DFT results

| Crystal | System | Theory | Remark | Maxwell-averaged electron ionisation rate coefficient ⟨σv⟩ at T<sub>e</sub> = 2 eV [m³/s] | Maxwell-averaged electron ionisation rate coefficient ⟨σv⟩ at T<sub>e</sub> = 3 eV [m³/s] | Maxwell-averaged electron ionisation rate coefficient ⟨σv⟩ at T<sub>e</sub> = 5 eV [m³/s] | Maxwell-averaged electron ionisation rate coefficient ⟨σv⟩ at T<sub>e</sub> = 10 eV [m³/s] |
|---|---|---|---|---|---|---|---|
| gaseous TeHI | name: hydridoiodotellurium | binary-encounter-Bethe (BEB) theory on Hartree-Fock orbitals with an ωB97M-V threshold | not checked against measurements | 7.8e-16 | 5e-15 | 2.6e-14 | 1e-13 |
| gaseous ZrCpCl | name: chloro(cyclopentadienyl)zirconium | binary-encounter-Bethe (BEB) theory on Hartree-Fock orbitals with an ωB97M-V threshold | not checked against measurements; Hartree-Fock's electronic state may differ from DFT's | 1.6e-15 | 7.9e-15 | 3.7e-14 | 1.5e-13 |
| gaseous AsCl3 | name: arsenic trichloride | binary-encounter-Bethe (BEB) theory on Hartree-Fock orbitals with an ωB97M-V threshold | not checked against measurements | 1.9e-16 | 2e-15 | 1.5e-14 | 8.4e-14 |
| gaseous La(tBu)Cl2 | name: (tert-butyl)dichlorolanthanum | binary-encounter-Bethe (BEB) theory on Hartree-Fock orbitals with an ωB97M-V threshold | not checked against measurements; Hartree-Fock's electronic state may differ from DFT's | 8.4e-16 | 5.7e-15 | 3.3e-14 | 1.6e-13 |
| gaseous W(OH) | name: hydroxotungsten | binary-encounter-Bethe (BEB) theory on Hartree-Fock orbitals with an ωB97M-V threshold | not checked against measurements; Hartree-Fock's electronic state may differ from DFT's; a ground state's spin is unsure | 7.7e-16 | 4e-15 | 1.8e-14 | 6.9e-14 |
| gaseous SnClBr2 | name: dibromochlorotin | binary-encounter-Bethe (BEB) theory on Hartree-Fock orbitals with an ωB97M-V threshold | not checked against measurements | 3.7e-16 | 3.3e-15 | 2.2e-14 | 1.1e-13 |
| gaseous NbMe | name: methylniobium | binary-encounter-Bethe (BEB) theory on Hartree-Fock orbitals with an ωB97M-V threshold | not checked against measurements; Hartree-Fock's electronic state may differ from DFT's | 1.4e-15 | 6.6e-15 | 2.7e-14 | 9.7e-14 |
| gaseous SiH(NHtBu)2 | name: bis(tert-butylamido)hydridosilicon | binary-encounter-Bethe (BEB) theory on Hartree-Fock orbitals with an ωB97M-V threshold | not checked against measurements | 1.1e-15 | 6.4e-15 | 3.7e-14 | 1.9e-13 |
| gaseous SnBr | name: tin monobromide | binary-encounter-Bethe (BEB) theory on Hartree-Fock orbitals with an ωB97M-V threshold | not checked against measurements | 9.7e-16 | 5.1e-15 | 2.4e-14 | 9e-14 |
| gaseous InCl(NEtMe) | name: chloro(ethylmethylamido)indium | binary-encounter-Bethe (BEB) theory on Hartree-Fock orbitals with an ωB97M-V threshold | not checked against measurements | 6.5e-16 | 4.5e-15 | 2.6e-14 | 1.3e-13 |
| gaseous GeMe3Et | name: ethyltrimethylgermane | binary-encounter-Bethe (BEB) theory on Hartree-Fock orbitals with an ωB97M-V threshold | not checked against measurements | 3.6e-16 | 3.1e-15 | 2.2e-14 | 1.2e-13 |
| gaseous RuCl3 | name: ruthenium trichloride | binary-encounter-Bethe (BEB) theory on Hartree-Fock orbitals with an ωB97M-V threshold | not checked against measurements; Hartree-Fock's electronic state may differ from DFT's | 2.2e-16 | 2.1e-15 | 1.6e-14 | 8.8e-14 |
| gaseous Si(NEtMe)(OMe)2 | name: (ethylmethylamido)dimethoxosilicon | binary-encounter-Bethe (BEB) theory on Hartree-Fock orbitals with an ωB97M-V threshold | not checked against measurements | 6.6e-16 | 4.2e-15 | 2.5e-14 | 1.3e-13 |
| gaseous RhMeF2 | name: difluoro(methyl)rhodium | binary-encounter-Bethe (BEB) theory on Hartree-Fock orbitals with an ωB97M-V threshold | not checked against measurements; Hartree-Fock's electronic state may differ from DFT's | 8.6e-17 | 8.5e-16 | 7e-15 | 4.6e-14 |
| gaseous Ru(C4H6) | name: (butadiene)ruthenium | binary-encounter-Bethe (BEB) theory on Hartree-Fock orbitals with an ωB97M-V threshold | not checked against measurements; Hartree-Fock's electronic state may differ from DFT's | 1.6e-15 | 8e-15 | 3.6e-14 | 1.5e-13 |
| gaseous InMe(NH2) | name: amido(methyl)indium | binary-encounter-Bethe (BEB) theory on Hartree-Fock orbitals with an ωB97M-V threshold | not checked against measurements | 6.4e-16 | 3.6e-15 | 1.8e-14 | 7.7e-14 |
| gaseous SiH2(OtBu) | name: (tert-butoxo)dihydridosilicon | binary-encounter-Bethe (BEB) theory on Hartree-Fock orbitals with an ωB97M-V threshold | not checked against measurements | 4.9e-16 | 3.2e-15 | 1.9e-14 | 1e-13 |
| gaseous WO(NMe2) | name: (dimethylamido)oxotungsten | binary-encounter-Bethe (BEB) theory on Hartree-Fock orbitals with an ωB97M-V threshold | not checked against measurements; Hartree-Fock's electronic state may differ from DFT's | 6.4e-16 | 3.8e-15 | 2.1e-14 | 9.7e-14 |
| gaseous RuOBr3 | name: tribromooxoruthenium | binary-encounter-Bethe (BEB) theory on Hartree-Fock orbitals with an ωB97M-V threshold | not checked against measurements; Hartree-Fock's electronic state may differ from DFT's | 4e-16 | 3.5e-15 | 2.3e-14 | 1.2e-13 |
| gaseous Ca(OH)2 | name: dihydroxocalcium | binary-encounter-Bethe (BEB) theory on Hartree-Fock orbitals with an ωB97M-V threshold | not checked against measurements | 2.5e-16 | 1.9e-15 | 1.1e-14 | 5.4e-14 |
| gaseous Mg(NH2) | name: amidomagnesium | binary-encounter-Bethe (BEB) theory on Hartree-Fock orbitals with an ωB97M-V threshold | not checked against measurements | 1.1e-15 | 4.9e-15 | 1.9e-14 | 6.7e-14 |
| gaseous IrCp(CO)(PF3) | name: carbonyl(cyclopentadienyl)(trifluorophosphine)iridium | binary-encounter-Bethe (BEB) theory on Hartree-Fock orbitals with an ωB97M-V threshold | not checked against measurements; Hartree-Fock's electronic state may differ from DFT's | 7.5e-16 | 4.8e-15 | 2.8e-14 | 1.4e-13 |
| gaseous GeCl2(C2H4) | name: dichloro(ethylene)germanium | binary-encounter-Bethe (BEB) theory on Hartree-Fock orbitals with an ωB97M-V threshold | not checked against measurements | 3.7e-16 | 3.1e-15 | 2.1e-14 | 1.1e-13 |
| gaseous ReO2(NH2) | name: amidodioxorhenium | binary-encounter-Bethe (BEB) theory on Hartree-Fock orbitals with an ωB97M-V threshold | not checked against measurements; Hartree-Fock's electronic state may differ from DFT's | 2.1e-16 | 1.6e-15 | 1e-14 | 5.7e-14 |